DFT results

We ran ωB97M-V/C-PCM//B3LYP-D4 on the Si–C bond-breaking reaction of Si(CH2SiH3)2F-CH2SiH3 (a cluster modeling SiC or SiCO) with HF2⁻ in water (direct reaction in 1 M etchant without forming an adduct, 3 extra explicit solvent waters) (remark: this method missed its lab check; the change with temperature is unreliable; B3LYP-D4 and ωB97M-V disagree, so the saddle may be misplaced) and found that its log10 k (Eyring, per bond, k in s⁻¹, 80 °C, 1 M etchant) is -13.1.